First-principles data

gaseous TiHCl2⁺, singlet, cation of: dichlorohydridotitanium by ωB97X-D3(BJ) (remark: a ground state's spin is unsure) -> ω_1 (harmonic, 6 modes in ascending order) 131 cm-1, ω_2 (harmonic, 6 modes in ascending order) 370 cm-1, ω_3 (harmonic, 6 modes in ascending order) 513 cm-1, ω_4 (harmonic, 6 modes in ascending order) 539 cm-1, ω_5 (harmonic, 6 modes in ascending order) 628 cm-1, ω_6 (harmonic, 6 modes in ascending order) 1955 cm-1
the reaction Ru(cymene)(chd)* → Ru(cyclo[CH2CHCHCHCHCH])(cymene)* + H* on Ru(0001) precovered with 10.1 H per nm², 1.59 nm² cell, chd: 1,3-cyclohexadiene, cymene: p-cymene by r²SCAN+rVV10//rev-vdW-DF2 (remark: the same calculation in rev-vdW-DF2 missed its lab check on clean surfaces' barriers; the search may have missed a lower arrangement of the layer; any barrier to entering the layer is left out) -> transition-state energy referenced to the vapour-phase reactant -1.11 eV
HCl/H:4H-SiC(0001), with each top-layer Si bonded to a single H, non-dissociative adsorption, θ = 1.02 nm⁻² by CCSD(T)-corrected RPA+rSE//r²SCAN+rVV10 (remark: not checked against measurements) -> E_ads (negative for stable adsorption) -0.10 eV
aniline adsorbed on amorphous SiO2 with 4.1 Si-CH3 per nm², non-dissociative adsorption, θ = 0.69 nm⁻² by HSE06-D3//r²SCAN+rVV10 (remark: not checked against measurements; one small patch, and a learned potential made the glass) -> E_ads (negative for stable adsorption) -0.93 eV
InGaZnO₄ (amorphous, quench rate = 270 K/ps), Zn atom (with a share of the trapped electrons; neighbours O at 1.85, 2.08 and 2.13 Å; nearest metal In at 2.53 Å; 4.87 Å from the defect) at interstitial H (charge -1; as a hydroxyl; nearest metals Zn at 2.1 Å, Ga at 2.3 Å, Ga at 2.5 Å, In at 2.9 Å and In at 3.2 Å) by HSE06 on r²SCAN geometries (remark: such values missed their lab check; a learned potential made the glass; metals trap two of the electrons, and in HSE06 such forms are almost never as stable as charge +1; includes a lasting rearrangement of the glass) -> nuclear quadrupole coupling constant C_Q of ⁶⁷Zn -30.3 MHz, η (EFG) 0.45
adsorbed molybdenum cluster of 6 atoms on single-layer WSe₂, non-reacted adsorption configuration by r²SCAN+rVV10 (remark: this method missed its lab check; the program warned about an electronic state) -> energy of the heaped or upright form less the flat-lying form -2.11 eV
the gas-phase reaction GaMe2(iPr) → GaHMe2 + propene by transition-state theory on CCSD(T)//PBE0-D3(BJ) (remark: not checked against measurements) -> base-10 logarithm of the high-pressure limiting rate constant (in s⁻¹) at 200 °C -4.1, base-10 logarithm of the high-pressure limiting rate constant (in s⁻¹) at 300 °C -1.2, base-10 logarithm of the high-pressure limiting rate constant (in s⁻¹) at 400 °C 0.9
Si(111) terminated with one H per outermost Si atom, etch step (*Si)GeF3 + F(g) → *Si• + GeF4(g) (F• breaking the last Ge-Si back bond, from the Ge side), 1.15 nm² surface cell by RPBE//r²SCAN+rVV10 (remark: r2SCAN+rVV10 missed its lab check on barriers; a barrierless path may exist; a lower path may exist; its electronic state is in doubt; no saddle was found; semilocal DFT tends to lower or remove radicals' barriers) -> Ea from the initial state of the path -0.03 eV, maximum energy climb along the path through desorption, from any state to a later one 0.00 eV